Simulation summary

Within HSE06 + Boltzmann transport with a constant relaxation time, cubic Tl (space group Im$\bar{3}$m, cubic) (relaxed using the r2SCAN functional) (remark: the same calculation in r2SCAN missed its lab check on Hall coefficients for a constant mean free path; the lattice has imaginary phonons at 295 K in one or more functionals) is found to have a low-field Hall coefficient R$_{0}$ at T = 295 K of -0.715 ×10⁻¹⁰ m³/C.
fluorite-type LaH2 (space group Fm-3m) (r2SCAN structure) was studied in r2SCAN + Boltzmann transport with a constant mean free path (remark: this method missed its lab check), where its low-field Hall coefficient R$_{0}$ at T = 295 K equals -0.145 ×10⁻¹⁰ m³/C.
Within r2SCAN+SOC + Boltzmann transport with a constant relaxation time, orthorhombic NiNbP$_{2}$ (space group Pnma, orthorhombic) (r2SCAN-relaxed structure, b < a < c) (remark: the same calculation in r2SCAN missed its lab check on Hall coefficients for a constant mean free path) is found to have an ordinary Hall effect (OHE) coefficient in a weak a-axis magnetic field at 295 K (negative for electrons) of 13.3 ×10⁻¹⁰ m³/C, a normal Hall coefficient at 295 K (low field along b, negative for n-type conduction) of 2.62 ×10⁻¹⁰ m³/C, an ordinary Hall coefficient R$_{0}$ in the low-field limit (T = 295 K, H ∥ c, negative for electrons) of 1.03 ×10⁻¹⁰ m³/C and an ordinary ⟨R$_{H}$⟩ (295 K, B → 0, orientation average) of 5.64 ×10⁻¹⁰ m³/C.
Within r2SCAN+SOC + Boltzmann transport with a constant relaxation time, HfSb2 (space group P4/nmm) (r2SCAN structure) (remark: the same calculation in r2SCAN missed its lab check on Hall coefficients for a constant mean free path; may not be converged; so anisotropic that a polycrystal's value can lie far from the mean) is found to have an ordinary Hall effect (OHE) coefficient in a weak a-axis magnetic field at 295 K (negative for electrons) of -7.55 ×10⁻¹⁰ m³/C, an ordinary Hall coefficient R$_{0}$ in the low-field limit (T = 295 K, H ∥ c, negative for electrons) of -0.312 ×10⁻¹⁰ m³/C and an ordinary ⟨R$_{H}$⟩ (295 K, B → 0, orientation average) of -5.14 ×10⁻¹⁰ m³/C.